First-principles data

BiSe$_2$Cl$_4$ (P-1) by r²SCAN+D3(BJ) => harmonic mean of the directional hole effective masses 1.162 m_0
Ti$_2$Sn$_3$S$_4$Se$_6$ (Cm) by rev-vdW-DF2 (remark: doubtful: the gap is so narrow that the bands may be inverted) => harmonic mean of the directional hole effective masses 0.355 m_0
Mg4Ga2BiSbN8 (Pm) by r2SCAN meta-GGA (remark: doubtful) => harmonic mean of the directional hole effective masses 1.621 m_0
Pb$_4$TeSO$_{10}$ (Cm) by r²SCAN+rVV10 => harmonic mean of the directional hole effective masses 1.719 m_0
HfSHBr (R3m) by GLLB-SC => harmonic mean of the directional hole effective masses 0.922 m_0
Ti$_4$Ru$_6$Bi$_2$SbAs (Cm) by DFT (PBEsol) (remark: doubtful: the gap is so narrow that the bands may be inverted) => harmonic mean of the directional hole effective masses 0.562 m_0
RaCd2P2 (P-3m1) by DFT (PBEsol) => harmonic mean of the directional hole effective masses 0.138 m_0, G$_H$ 33.02 GPa, Young's modulus E in the Hill approximation 82.90 GPa, C$_{11}$ 104.7 GPa, C$_{12}$ 31.37 GPa
CuGeNO (Pmc21) by rev-vdW-DF2 (remark: doubtful) => harmonic mean of the directional hole effective masses 1.055 m_0
Pb2Ti3O8 (C2/m) by DFT (PBEsol) => harmonic mean of the directional hole effective masses 0.618 m_0, G$_H$ 40.55 GPa, Young's modulus E in the Hill approximation 106.5 GPa, Poisson's ratio (Hill) 0.313, longitudinal sound speed in the polycrystalline material 4.793 km/s
PbSnSSe (Cm) by vdW-DF2 (remark: doubtful: the gap is so narrow that the bands may be inverted) => harmonic mean of the directional hole effective masses 0.141 m_0
Mg$_2$Zn$_3$S$_4$Se (I-4m2) by optPBE-vdW (remark: doubtful) => harmonic mean of the directional hole effective masses 0.486 m_0
half-Heusler HfPtPb (F-43m) by r2SCAN meta-GGA => harmonic mean of the directional hole effective masses 0.247 m_0
MgZrSe2 (P63/mmc) by HISS (remark: doubtful) => harmonic mean of the directional hole effective masses 0.325 m_0
ordered Li$_2$Te$_{0.25}$S$_{0.75}$ (Pm-3m) by DFT (PBEsol) => harmonic mean of the directional hole effective masses 0.602 m_0, G$_H$ 28.21 GPa, Young's modulus E in the Hill approximation 67.49 GPa, highest Gamma-point phonon wavenumber of the calculated cell 510.1 cm-1, Li$_2$S–Li$_2$Te mixing energy (Fm-3m endmembers as reference) 35.68 meV per atom, Poisson's ratio (Hill) 0.196
ordered MgTe$_{0.25}$S$_{0.75}$ (Cm) by r2SCAN meta-GGA (remark: doubtful) => harmonic mean of the directional hole effective masses 0.629 m_0
LaYBiSc3O9 (Cm) by DFT-LDA (remark: doubtful) => harmonic mean of the directional hole effective masses 2.704 m_0
Hf$_2$Pt$_2$GaBi (I-42d) by WC => harmonic mean of the directional hole effective masses 0.379 m_0
Mg$_3$BeTe$_4$ (P-43m) by r²SCAN+rVV10 => harmonic mean of the directional hole effective masses 0.451 m_0, BeTe–MgTe mixing energy (F-43m endmembers as reference) 40.63 meV per atom
Li$_2$InGaS$_4$ (I-4) by DFT (PBEsol) => harmonic mean of the directional hole effective masses 0.639 m_0, G$_H$ 18.59 GPa, Young's modulus E in the Hill approximation 48.77 GPa, C$_{11}$ 57.11 GPa, C$_{12}$ 30.97 GPa, C$_{13}$ 38.33 GPa
HfSnPtSe$_6$ (R3), isolated sheet, 3-layer slab by r²SCAN+D3(BJ) => harmonic mean of the directional hole effective masses 0.466 m_0
Ag$_6$Ga$_4$Al$_2$Se$_5$S$_7$ (P1) by r2SCAN meta-GGA => harmonic mean of the directional hole effective masses 0.551 m_0, Ag$_3$Ga$_2$AlSe$_6$–Ag$_3$Ga$_2$AlS$_6$ mixing energy (I-4 endmembers as reference) 6.497 meV per atom
Sr$_4$BiBr$_5$ (C2/m) by MGGAC => harmonic mean of the directional hole effective masses 0.649 m_0
CaAg$_2$S$_2$ (P-3m1) by TM => harmonic mean of the directional hole effective masses 0.424 m_0
Bi$_3$SbGa$_2$Te$_9$ (Cm) by r²SCAN+rVV10 => harmonic mean of the directional hole effective masses 0.378 m_0
Cs3Ag3As2 (R-3m) by PBEsol+D3(BJ) => harmonic mean of the directional hole effective masses 0.939 m_0
ordered HfS$_{1.5}$Se$_{0.5}$ (Pm), isolated sheet, 2-layer slab by r²SCAN+D3(BJ) (remark: doubtful: two programs disagree under rVV10) => harmonic mean of the directional hole effective masses 0.242 m_0
SnGeS$_2$Se$_2$ (P2$_1$/m), isolated sheet, 3-layer slab by r²SCAN+rVV10 => harmonic mean of the directional hole effective masses 0.444 m_0
ordered Cd$_{0.6}$Zn$_{0.4}$Te (Cm) by r²SCAN+rVV10 => harmonic mean of the directional hole effective masses 0.236 m_0
Hf$_2$Sn$_2$PtSe$_{10}$ (Cm) by rVV10 => harmonic mean of the directional hole effective masses 0.344 m_0, G$_H$ 16.35 GPa, Young's modulus E in the Hill approximation 42.33 GPa, Poisson's ratio (Hill) 0.295
Sc$_4$TeSe$_3$Cl$_4$ (Fmm2) by r²SCAN+D3(BJ) (remark: doubtful) => harmonic mean of the directional hole effective masses 0.506 m_0
K$_4$Ag$_2$SbBi (Amm2) by DFT (PBEsol) => harmonic mean of the directional hole effective masses 1.327 m_0, G$_H$ 9.45 GPa, Young's modulus E in the Hill approximation 24.26 GPa, highest Gamma-point phonon wavenumber of the calculated cell 187.6 cm-1, Poisson's ratio (Hill) 0.284, longitudinal sound speed in the polycrystalline material 2.691 km/s
AcGaF$_6$ (R-3m) by DFT (PBEsol) (remark: doubtful) => harmonic mean of the directional hole effective masses 2.609 m_0